{"formula": "m-hafnium(IV) oxide", "case": "lanthanum–zirconium defect pair (La_Hf–Zr_Hf), charge +2, spin 3/2, about C1 symmetry, nucleus: Hf with 7 O at 2.00 to 2.30 Å, 7.45 Å from the atom with the most spin", "xc": "PBEsol on HSE06 geometries", "Voronoi spin population of the atom [electrons]": -0.009}
{"formula": "diamond cubic elemental silicon", "sg": "Fd-3m, cubic", "case": "sulfur–tin defect pair (S_Si–Sn_Si), lowest-energy structure taken separately for each charge", "xc": "HSE06", "ΔE^f (q = +2, E_F = E_v, hydrostatic, ΔV/V_0 = -1.5%) [meV]": 105, "ΔE^f (q = +2, E_F = E_v, hydrostatic, ΔV/V_0 = +1.5%) [meV]": -104, "change in defect formation energy at -2% biaxial strain in the (001) plane, most favorable orientation, charge state +2, Fermi level at the VBM [meV]": 353, "change in defect formation energy at +2% biaxial strain in the (001) plane, most favorable orientation, charge state +2, Fermi level at the VBM [meV]": 148, "E_form(ε = -1%) − E_form(ε = 0), uniaxial σ ∥ [110], q = +2, E_F = E_V, lowest-energy orientation [meV]": 186, "E_form(ε = +1%) − E_form(ε = 0), uniaxial σ ∥ [110], q = +2, E_F = E_V, lowest-energy orientation [meV]": 35}
{"formula": "bare RuAl(110) surface", "case": "surface Ru atom (bonded to 6 Al and 4 Ru, and to N of the adsorbate; 0.1 Å above the adsorbate-free surface's top heavy atom) beside intact adsorbed EtNH2, adsorbed at a surface density of 1.00 × 10¹⁴ per cm²", "xc": "r2SCAN ΔSCF on r2SCAN+rVV10 geometries", "remark": "its lab check passed, but had no case like this; its calibration, in a metal, may not carry over", "Ru 3d5/2 core-level binding energy (CLBE, Fermi-level reference, aligned to one measured peak) [eV]": 278.88}
{"formula": "clean rutile TiO2 (110) surface", "case": "ordered monolayer of the thiol C10H5F17S (R-SH → RS* + H*, R = 1H,1H,2H,2H-perfluorodecyl, H* on a surface anion)", "xc": "rev-vdW-DF2", "remark": "not checked against measurements; sensitive to the slab's thickness; a small difference, which magnifies errors", "ΔE per added molecule (2.09 → 2.61 molecules/nm², ΔE < 0 favorable) [eV]": -1.1}
{"formula": "ZrO2:(La,Nb) in the polar Pca2₁ phase, on 6.25% and 6.25% of cation sites respectively", "case": "(001) layer under equibiaxial strain of +2%, one Zr28La2Nb2O64 special quasi-random cell, domain-wall-free switching through Pbcm with oxygen displaced across the cation layers", "xc": "HSE06 on r2SCAN+rVV10 geometries", "computed band-gap energy (at the transition state) [eV]": 4.41}
{"formula": "TiAl3 (titanium trialuminide)", "sg": "I4/mmm, tetragonal", "case": "scandium at the aluminum position (Sc_Al), lowest-energy inequivalent site", "xc": "RPBE on r2SCAN geometries", "remark": "not checked against measurements", "dissolution energy of Sc with elemental bulk Sc and Al as reference states [eV]": 0.52}
{"formula": "reaction Ru(dmpd)2* → Ru(CH3C(CH)CHC(CH2)CH3)(dmpd)* + H* on Ru(10-15) precovered with 11.8 H per nm²", "case": "1.69 nm² cell, dmpd: 2,4-dimethylpentadienyl", "xc": "RPBE//rev-vdW-DF2", "remark": "an adsorbed state may be short-lived; the reactant is unbound in this method, so this means little", "E_a from the adsorbed reactant [eV]": 0.04}
{"formula": "TaP (tantalum monophosphide)", "sg": "I41md, tetragonal", "case": "freestanding 1.83 nm (100) film, 11-atomic-layer-thick film", "xc": "RPBE on rescaled r2SCAN geometries", "remark": "functionals differ widely on its moments", "g(E_F), electronic density of states per atom at the Fermi level [states/(eV atom)]": 0.207}
{"formula": "BP (F-43m) with 3.12% of the B atoms replaced by Sn (1.3×10²¹ cm⁻³)", "case": "periodic dopants in charge state q = 0, undoped lattice parameters from r2SCAN, w/o SOC", "xc": "LAK on r2SCAN geometries", "remark": "the same calculation in HSE06 missed its lab check", "rigid-band electron optical effective mass of the undoped host at equal carrier density [mₑ]": 0.416, "unscreened free-carrier plasma energy from rigid filling of the undoped host's conduction bands to the same electron concentration [eV]": 2.11}
{"formula": "w-aluminium nitride", "case": "carbon–carbon defect pair (C_N–C_N), lowest-energy structure taken separately for each charge", "xc": "r2SCAN", "remark": "not checked against measurements", "relaxation volume for q = -1, E_F at the VBM [Å³]": 7.7, "Ω_rel for q = -1 with E_F at the conduction-band minimum [Å³]": 0.9, "rate of change of the formation energy with equibiaxial tensile strain in (001), charge -1, Fermi level at the top of the valence band [meV/%]": -313, "dE_f/dε for uniaxial stress ∥ [100] (ε > 0 in tension, q = -1, E_F = E_VBM, min. over orientations) [meV/%]": -119, "max. dE_f/dε over orientations (uniaxial stress ∥ [100], tensile ε > 0, q = -1, E_F = E_VBM) [meV/%]": -108}
{"formula": "amorphous oxide of In and Zn in the atomic ratio 1:3", "case": "O atom (bonded to 2 In and 2 Zn; 3.42 Å from the defect) at an O vacancy with one H 3.5 Å away (charge -1; as H on metal; the missing O was bonded to 1 In and 3 Zn; the metals nearest to the vacant site are Zn at 1.5 Å, Zn at 2.0 Å, Zn at 2.1 Å, In at 2.1 Å and In at 3.5 Å)", "xc": "r2SCAN", "remark": "not checked against measurements; a learned potential made the glass; it may ionize in a larger cell; metals trap two of the electrons, and in HSE06 such forms are almost never as stable as charge +1; without the cell's charged background, about 0.2 eV higher per unit of positive charge; with the core hole its sign may differ", "O 1s binding energy shift without final-state effects, relative to the O average in the defect-free film [eV]": 0.21, "O 1s BE shift (initial state only, same atom, defective minus pristine) [eV]": -0.11}
{"formula": "TaCl5 adsorbed on bare θ-TaN(0001), ending in Ta", "case": "associative (non-dissociative) adsorption at 1.12 nm⁻²", "xc": "r2SCAN+rVV10", "remark": "partly dissociated, with a bond stretched by over 18%; the surface is metastable, as it has a lower form; at best metastable, as a reacted form is lower in r2SCAN+rVV10", "adsorption-induced deformation energy of the surface [eV]": 0.22, "adsorbate distortion energy [eV]": 3.35, "adsorbate-surface interaction energy E_int at the adsorbed geometry [eV]": -8.78, "change in nonlocal dispersion energy on adsorption [eV]": -0.90, "ΔE_ZPE on adsorption [eV]": 0.01, "largest harmonic wavenumber of the adsorbed species [1/cm]": 335}
{"formula": "amorphous oxide of In and Ga in the atomic ratio 1:1", "case": "O atom (bonded to 2 In and 2 Ga at 1.89 to 2.29 Å) (the lower in coupling of 2 such), pristine, quenched model 8", "xc": "HSE06 on r2SCAN geometries", "remark": "such values missed their lab check; a learned potential made the glass", "C_Q (e²qQ/h) of ¹⁷O [MHz]": -2.46}
{"formula": "(Zn, Ti)-codoped w-AlN with Zn on 16.7% and Ti on 16.7% of cation sites", "case": "(0001) layer under equibiaxial strain of 0%, one Al32Zn8Ti8N48 special quasi-random cell, domain-wall-free polarity inversion through the h-BN-like layered structure", "xc": "LDA", "remark": "not checked against measurements", "ferroelectric switching barrier [meV per formula unit]": 296.7, "ΔE between final and initial polarization states, E_final − E_initial, with dopants kept on their original sites [meV per formula unit]": -2.5, "P_s along c (ΔP/2) [μC/cm2]": 129.8}
{"formula": "gas-phase dissociative electron attachment e⁻ + Ni(CO)2(NCMe) → Ni(CO)2⁻ + MeCN", "case": "NCMe: acetonitrile", "xc": "r2SCAN-D4//ωB97X-D3(BJ)", "remark": "not checked against measurements; the double hybrid and the other functionals disagree", "thermochemical onset at 0 K [eV]": 0.51}
{"formula": "the aqueous oxidation of the Si-Si bond of Si(OH)3-SiH2BH3⁻ (a cluster model of boron-doped silicon) by peracetic acid", "case": "3 further explicit waters, etchant at 1 mol/L, multistep oxidation", "xc": "r2SCAN-D4/SMD//B3LYP-D4", "remark": "this method missed its lab check; in ωB97M-V/SMD it lies below a neighboring minimum, so is no barrier from that side", "Gibbs energy ΔG of transition state 2 (transfer of hydrogen) relative to the infinitely separated reactants at 25 °C [kJ/mol]": 66.4}
{"formula": "monoclinic ZrO2", "sg": "P21/c", "case": "Se on O's site, on the O site with 3 Zr neighbours at a mean 2.09 Å, net spin 0 μB at charge 0 and 1 μB at charge -1", "xc": "HISS", "remark": "this method missed its lab check", "trap level E_t − E_v (0/-) [eV]": 5.77, "trap depth E_c − E_t (0/-) [eV]": 0.37}
{"formula": "a-Si2N2O whose surface holds 1.7 NH2, 3.4 OH and 3.4 NH per nm²", "case": "surface N atom (bonded to 2 Si, and to C of the adsorbate; 2.7 Å below the adsorbate-free surface's top heavy atom) beside reacted CF2 (inserted into a surface Si-N bond), adsorbed at a surface density of 0.85 × 10¹⁴ per cm²", "xc": "HSE06 ΔSCF on r2SCAN+rVV10 geometries", "remark": "its lab check passed, but had no case like this; one small patch, and a learned potential made the glass; the surface is metastable, as it has a lower form; other products may be lower", "binding energy E_b of the nitrogen 1s level with respect to the vacuum level of the surface without adsorbates (calibrated to one measured line) [eV]": 403.24, "N 1s binding energy shift relative to the substrate peak [eV]": 0.97}
{"formula": "amorphous oxide of In and Zn in the atomic ratio 2:1", "case": "O atom (neighbours In at 2.07 Å (which has 5 O), In at 2.19 Å (6 O), In at 2.29 Å (6 O), In at 2.40 Å (6 O)), non-defective cell, melt-quench realization 5, spectrum broadened by 1 eV, photon energies calibrated using the experimental ZnO peak", "xc": "r2SCAN with a full core hole", "remark": "such values missed their lab check; a learned potential made the glass", "oxygen K-edge XAS onset (0.25 Mb cross-section threshold) [eV]": 530.64, "centre of gravity of the oxygen K-edge X-ray absorption spectrum over 528–548 eV [eV]": 538.14, "O K-edge XANES peak energy (peak 1 of 2) [eV]": 533.0, "hν at the 2nd of 2 O K-edge absorption maxima [eV]": 538.0}
{"formula": "adsorbate-free Ta (110) facet", "case": "surface Ta atom (bonded to H and 10 Ta, and to Si of the adsorbate; level with the adsorbate-free surface's top heavy atom; one of 2 alike) beside the adsorbed product of the step SiH3* → SiH2* + H* (earlier: SiH4 dissociates at its bond to H), adsorbed at a surface density of 0.81 × 10¹⁴ per cm²", "xc": "r2SCAN on r2SCAN+rVV10 geometries", "remark": "the product may have lower forms", "ground-state QTAIM charge of Ta [e]": 0.18, "Bader charge of Ta with the core hole (hole charge included) [e]": -0.57}
{"formula": "a free-standing (111) film of 6 cation layers cut from cubic (fluorite, Fm-3m) CeO2", "case": "1×2 cell, bare, doped with 1 Hf for Ce per 102 Å² cell, dopants in the outermost cation layer", "xc": "one-shot HSE06 on r2SCAN+rVV10 orbitals and geometries", "remark": "not checked against measurements; one-shot gaps come out too wide in this compound; the k-mesh can miss a band edge", "electron affinity of the surface near the dopants [eV]": 2.79, "electron affinity (EA) at the face farther from the dopants [eV]": 2.76, "computed band-gap energy (counting any surface states) [eV]": 4.25}
{"formula": "HCOOH adsorbed on Ir(111) precovered with 1.9 hfac per nm²", "case": "1.61 nm² cell, hfac: hexafluoroacetylacetonate", "xc": "optB88-vdW//rev-vdW-DF2", "remark": "the same calculation in rev-vdW-DF2 missed its lab check on clean surfaces; the clean surface's cell may differ in width", "ΔE_ads relative to the clean surface (positive = weaker adsorption) [eV]": -0.09}
{"formula": "the reaction Si3H8* → SiH3SiHSiH3* + H* on Co/Si-terminated CoSi(100) precovered with 1.3 iPr-amd per nm²", "case": "1.56 nm² cell, iPr-amd: N,N'-diisopropylacetamidinate", "xc": "rev-vdW-DF2", "remark": "this method missed its lab check on clean surfaces' barriers", "E_a,rev (from separately adsorbed products) [eV]": 0.09, "E_TS − E(gas-phase reactant) [eV]": -2.95}
{"formula": "amorphous oxide of In and Zn in the atomic ratio 1:1", "case": "O atom (of a hydroxyl; neighbours In at 2.13 Å (which has 6 O), In at 2.24 Å (6 O); H at 0.975 Å; 0.98 Å from the defect) at interstitial H (charge +1; as a hydroxyl; nearest metals In at 2.6 Å, In at 2.6 Å, In at 2.8 Å, Zn at 2.9 Å and Zn at 3.1 Å), smeared by 1 eV, energy axis anchored to the peak position measured for ZnO", "xc": "r2SCAN with half a core hole", "remark": "such values missed their lab check; a learned potential made the glass", "oxygen K-edge XAS onset (0.25 Mb cross-section threshold) [eV]": 533.04, "centre of gravity of the oxygen K-edge X-ray absorption spectrum over 528–548 eV [eV]": 539.56, "O K-edge XANES peak energy (peak 1 of 3) [eV]": 534.9, "hν at the 2nd of 3 O K-edge absorption maxima [eV]": 538.5, "O K-edge XANES peak position (peak 3 of 3) [eV]": 545.8}
{"formula": "SiH4* → SiH3* + H* on the Si-terminated tetragonal MoSi2(112) surface with 2.4 (CH3)3CN/nm² preadsorbed", "case": "periodic surface cell of 1.65 square nanometres", "xc": "harmonic transition-state theory on rev-vdW-DF2", "remark": "this method missed its lab check on clean surfaces' barriers", "decadic logarithm of the forward rate coefficient in s⁻¹ at 200 °C": 0.7, "decadic logarithm of the forward rate coefficient in s⁻¹ at 300 °C": 2.5, "decadic logarithm of the forward rate coefficient in s⁻¹ at 400 °C": 3.7, "log₁₀(k_−1/s⁻¹), reverse step, per site with θ = 1 for each reacting adsorbate, T = 300 °C": -2.2, "base-10 logarithm of the reaction probability per incident gas molecule at 300 °C, if not blocked by the layer": -9.3}
{"formula": "gas-phase ligand exchange Cu(dmap)2 + AlCl3 → Cu(dmap)Cl + Al(dmap)Cl2", "case": "dmap: 1-dimethylamino-2-propoxide", "xc": "ωB97M-V//ωB97X-D3(BJ)", "remark": "not checked against measurements", "reaction enthalpy ΔH_r (298 K) [kJ/mol]": -124.0, "reaction Gibbs energy Δ_rG at 100 °C and 1 bar [kJ/mol]": -132.6, "reaction Gibbs energy Δ_rG at 200 °C and 1 bar [kJ/mol]": -135.0, "reaction Gibbs energy Δ_rG at 300 °C and 1 bar [kJ/mol]": -137.3, "reaction Gibbs energy Δ_rG at 400 °C and 1 bar [kJ/mol]": -139.7}
{"formula": "GaN(0001), with three F for every four top Ga atoms", "case": "ligand transfer F* + AlCl(CH3)2 → CH3* + AlFCl(CH3), which hands CH3 to a top Ga atom (originally bonded to 3 N and 3 F), 1.40 nm² cell", "xc": "transition-state theory on HSE06-D3(BJ)//r2SCAN+rVV10", "remark": "r2SCAN+rVV10 missed its lab check on barriers; a barrierless path may exist; a bond has opened before the start, over an unknown barrier; other bonds change too; the polar slab has an unscreened field; the products lie above the transition state", "log10 of the rate constant (s⁻¹) from the adsorbed state at 150 °C": 8.8, "log10 of the rate constant (s⁻¹) from the adsorbed state at 250 °C": 9.5, "log10 of the rate constant (s⁻¹) from the adsorbed state at 350 °C": 10.0}
{"formula": "TiN(111) with a full monolayer of NH in the next-layer N positions", "case": "reaction N-H* + SiH2Cl2 → N-SiH2Cl* + HCl (first ligand exchange), 0.93 nm² simulation cell", "xc": "r2SCAN+rVV10", "remark": "this method missed its lab check on barriers", "activation energy from the adsorbed state [eV]": 0.48, "E_TS relative to separated reactants [eV]": 0.13, "reverse activation energy from an intermediate [eV]": 1.03, "overall activation energy, largest rise from any state to a later one, with desorption included [eV]": 0.48}
{"formula": "otherwise clean GaAs(110)", "case": "reaction H* + H* → H2(g) (recombinative desorption) at two top atoms that face each other across a trough (Ga-H and As-H), 1.35 nm² cell", "xc": "r2SCAN+rVV10", "ZPE correction to the barrier [eV]": -0.10, "difference in zero-point energy between the separated products and the reactant state (products minus reactant) [eV]": -0.11}
{"formula": "amorphous In-Ga-Zn oxide (In:Ga:Zn = 1:4:1)", "case": "In atom (bonded to 5 O; 3.69 Å from the defect) at an O vacancy holding two H (charge 0; as two H on metals; the missing O was bonded to 3 Ga; nearest metals Ga at 2.1 Å, Ga at 2.3 Å, Ga at 2.9 Å, Zn at 3.0 Å and Ga at 3.2 Å)", "xc": "r2SCAN", "remark": "not checked against measurements; a learned potential made the glass; includes a lasting rearrangement of the glass; with the core hole its sign may differ", "In 1s binding energy shift without final-state effects, relative to the In average in the defect-free film [eV]": -0.31, "In 1s BE shift (initial state only, same atom, defective minus pristine) [eV]": -0.52}
{"formula": "am-InGaZnO4 with a surface OH concentration of 6.9 per nm²", "case": "O atom (in C2H7O3Sn; bonded to C and Sn, and to Zn of the surface; accepting an H bond from O) of the adsorbed product of the step O-Sn(OMe)3* + H2O → O-Sn(OH)(OMe)2* + MeOH (earlier: Sn(OMe)4 monomer binds at O-H and loses OMe as MeOH), adsorbed at a surface density of 0.86 × 10¹⁴ per cm²", "xc": "r2SCAN on r2SCAN+rVV10 geometries", "remark": "one small patch, and a learned potential made the glass; the surface is metastable, as it has a lower form; the product may have lower forms", "ground-state QTAIM charge of O [e]": -1.22, "Bader charge of O with the core hole (hole charge included) [e]": -0.74, "extra electrons in the adsorbate's Bader volumes with the core hole relative to the ground state (overestimate of charge transfer)": 0.25}
{"formula": "SnO2:Te (P42/mnm, 4.17% of the Sn sublattice, [Te] = 1.1×10²¹ cm⁻³)", "case": "periodic dopants in charge state q = 0, undoped lattice parameters from r2SCAN, w/o SOC", "xc": "r2SCAN", "remark": "not checked against measurements", "computed mean in-gap impurity-band position ⟨E_IB⟩ − E_VBM [eV]": 1.38, "computed E_min − E_VBM for the impurity band in the gap [eV]": 0.96, "computed in-gap impurity band maximum above the valence band edge [eV]": 1.48, "electron occupancy of the impurity band in the bandgap [%]": 100, "Te site-projected character of the impurity band (IB) within the bandgap [%]": 25, "contribution of the atoms neighboring Te to the in-gap impurity band [%]": 50}